Simulation summary

- Sr3BaHF7 in Amm2: DFT (PBEsol) (remark: doubtful) conduction-band effective mass 1.73 m₀
- PbZn3Te4 in P3m1: optB88-vdW conduction-band effective mass 0.54 m₀
- KY2CuS4 in Cmcm, +1% biaxial strain in the (001) plane, other dimensions held: DFT (PBEsol) conduction-band effective mass 0.72 m₀
- NaGaSe2 in I4/mcm: DFT (PBEsol) conduction-band effective mass 0.32 m₀